Computed values

yttrium titanium nitride (YTiN$_{2}$) (P4/mmm); DFT (PBE) (remark: doubtful: the cell and its end members may not have kept one structure); energy of mixing from YN and TiN in the Fm-3m structure 261.5 meV/atom